Calculated properties

At the SevenNet-l3i5 (machine-learned potential) level, CdSn3SSe3 (R3m) shows a formation energy of -0.44 eV per atom.
At the r2SCAN-L level, MoTiCAs (P6_3mc) shows a formation energy of -0.61 eV per atom.
According to DFT-PBEsol, TiW3 (Ama2) has a formation energy of 0.04 eV per atom.
At the DFT (r2SCAN) level, MgCaSi3 (Pmn2_1) shows a formation energy of -0.11 eV per atom.
According to PET-OMat-S (machine-learned potential), SnInCu10 (C2/m) has a formation energy of 0.03 eV per atom.
At the SevenNet-l3i5 (machine-learned potential) level, Ru2CaSiGe (I4mm) shows a formation energy of -0.64 eV per atom.
At the DFT (r2SCAN) level, Al3InSbAs3 (P3m1) shows a formation energy of -0.45 eV per atom.
According to DFT-PBEsol, Ga4N3P (Cm) has a formation energy of -0.33 eV per atom.
According to TPSS, PbCs2F6 (P-3m1) (remark: doubtful: it includes the strain energy of another functional's geometry) has a formation energy of -2.45 eV per atom.
At the SevenNet-0 (machine-learned potential) level, GaTi5 (Cmmm) (remark: doubtful: it relaxed to a cell whose proportions differ from the given one's by over 8%) shows a formation energy of -0.26 eV per atom.
According to hybrid DFT (HSE06), CdZn2In2O6 (R3m) has a formation energy of -1.41 eV per atom.
At the HSE06+D3(BJ) level, In2BiSbTe6 (Cm) shows a formation energy of -0.27 eV per atom.
At the r2SCAN+rVV10 level, HfZrPtTe5S (Cm) shows a formation energy of -0.82 eV per atom.
At the DFT (r2SCAN) level, SnZrHfS6 (P312) (remark: doubtful: it includes the strain energy of another functional's geometry) shows a formation energy of -1.32 eV per atom.
According to hybrid DFT (HSE06), RhAu3Hf2 (P4mm) (remark: doubtful: it includes the strain energy of another functional's geometry) has a formation energy of -0.74 eV per atom.
According to DFT-PBEsol, Ga2CuPd3 (P4/mmm) has a formation energy of -0.50 eV per atom.
According to DFT (r2SCAN), AlInCu2Se4 (I-4) has a formation energy of -0.65 eV per atom.
According to hybrid DFT (HSE06), Sn4SeS5 (Pm) (remark: doubtful: it includes the strain energy of another functional's geometry) has a formation energy of -0.30 eV per atom.
According to DFT (r2SCAN), Zn4Ca4SiGe3 (Imm2) has a formation energy of -0.60 eV per atom.
At the hybrid DFT (HSE06) level, LaCoC2 (Amm2) (remark: doubtful: it includes the strain energy of another functional's geometry) shows a formation energy of -0.21 eV per atom.
At the DFT-PBEsol level, NbAlMgSrO6 (F-43m) shows a formation energy of -2.82 eV per atom.
According to DFT-PBEsol, AlTi2Ru3 (P-3m1) has a formation energy of -0.77 eV per atom.
According to hybrid DFT (HSE06), BaLaCu2Sn2 (P-3m1) (remark: doubtful: it includes the strain energy of another functional's geometry) has a formation energy of -0.57 eV per atom.
At the optB88-vdW level, Be2Li3NaTe4 (Cm) (remark: doubtful: it includes the strain energy of another functional's geometry) shows a formation energy of -0.73 eV per atom.